[SG4] C11b PdTi₂, Al substituting for Ti, 1 in every 18 substituted (remark: doubtful: it includes the strain energy of another functional's geometry): ΔE_sub = -0.42 eV